DFT results

single gas-phase pair of neutral Lu and Ir atoms, ΔE = E_pair − ΣE_atom, lowest electronic state identified | scalar-relativistic r²SCAN (remark: not checked against measurements) | interaction energy (0.45 Å apart): 7246.8 eV | interaction energy (0.5 Å apart): 5092.5 eV | interaction energy (0.6 Å apart): 2577.1 eV | interaction energy (0.7 Å apart): 1387.9 eV | interaction energy (0.8 Å apart): 781.8 eV | interaction energy (0.9 Å apart): 451.2 eV
single gas-phase pair of neutral Ni and Ta atoms, ΔE = E_pair − ΣE_atom, lowest electronic state identified | scalar-relativistic Hartree-Fock (remark: not checked against measurements; lacks spin-orbit coupling, which matters here) | interaction energy (1 Å apart): 136.4 eV | interaction energy (1.1 Å apart): 83.23 eV | interaction energy (1.2 Å apart): 51.71 eV | interaction energy (1.3 Å apart): 32.94 eV | interaction energy (1.4 Å apart): 21.71 eV | interaction energy (1.5 Å apart): 15.00 eV